out-diffusion of sulfur at the (111) face of iridium, 1.7 S atoms/nm², from its most stable site up to 2.15 Å deep to that on the surface
functional: rev-vdW-DF2
remark: not checked against measurements; metastable, as a structure with a displaced host atom lies lower
overall barrier (without zero-point energy): 0.03 eV
zero-point correction to the barrier: -0.03 eV
rate prefactor (300 °C): 7.7e+12 s⁻¹

hydroxylated monoclinic HfO2(-111) bearing 2.3 μ1-OH, 2.3 bridging OH and 2.3 H2O per nm², etch step *Hf + *OH + HF(g) + NH3(g) → *Hf-F + H2O(g) + NH3(g) (HF turning OH into H2O, with NH3 as the proton's relay), 1.31 nm² cell
functional: RPBE//r2SCAN+rVV10
remark: not checked against measurements; a better way to the gas may need less; a higher saddle may lie on the way; the saddle covers only a later part of the step
overall barrier (largest rise from any state to a later one, desorption included): 0.64 eV

Cl-covered Si(001)-2×1, reaction SiH4(g) + Cl* → H* + SiH3Cl(g) (exchange with a surface group; the two bonds swap partners) at a surface Ge atom next to Si, 2.36 nm² cell
functional: HSE06-D3(BJ)//r2SCAN+rVV10
remark: not checked against measurements; includes a rearrangement after desorption; other bonds change too
overall barrier (largest rise from any state to a later one, desorption included): 1.34 eV

O penetration into Al3Sc(111) (Al/Sc termination), the most weakly bound atom of an adsorbed layer of 4.6 O atoms/nm² (4 per cell), with the others left on the surface, from its most stable site on the surface to that up to 2.15 Å deep
functional: r2SCAN+rVV10 on rescaled rev-vdW-DF2 geometries
remark: not checked against measurements
overall barrier (without zero-point energy): 0.85 eV

inward migration of hydrogen at the stepped (321) surface of molybdenum, the most weakly bound atom of an adsorbed layer of 14.4 H atoms/nm² (8 per cell), with the others left on the surface, from its most stable site up to 2.15 Å deep to that 2.15 to 4.3 Å deep
functional: BEEF-vdW on rescaled rev-vdW-DF2 geometries
remark: not checked against measurements
overall barrier (without zero-point energy): 0.49 eV

α-cristobalite SiO2(101) with a single-silanol density of 4.9 nm⁻², reaction O-SiH2(NEt2)* + OH → O-SiH(NEt2)* + H2O (hydrogen abstraction by a radical; following O-H* + SiH2(NEt2)2 → O-SiH2(NEt2)* + HNEt2; the grafted Si is bonded to one O of the surface), 1.63 nm² cell
functional: rev-vdW-DF2//r2SCAN+rVV10
remark: not checked against measurements; no saddle was found
overall barrier (largest rise from any state to a later one, desorption included): 0.57 eV

dimer-reconstructed Si(100)-(2×1) surface with each dimer atom capped by one Cl, etch step (*Si)2(*SiCl)Si• + F2(g) → (*Si)2(*SiCl)SiF + F(g) (the dangling bond taking F from F2), 1.18 nm² cell
functional: HSE06-D3(BJ)//r2SCAN+rVV10 with a ωB97M-V cluster correction
remark: r2SCAN+rVV10 missed its lab check on barriers; its electronic state is in doubt; no saddle was found; other bonds change too; semilocal DFT tends to lower or remove radicals' barriers
overall barrier (largest rise from any state to a later one, desorption included): 3.41 eV

hydroxylated monoclinic ZrO2(001), with 7.5 bridging OH per nm², etch step *Zr + *OH + HBr(g) → *Zr-Br + H2O(g) (HBr turning OH into H2O), 1.07 nm² cell
functional: HSE06-D3(BJ)//r2SCAN+rVV10
remark: not checked against measurements; no saddle was found
overall barrier (largest rise from any state to a later one, desorption included): 1.18 eV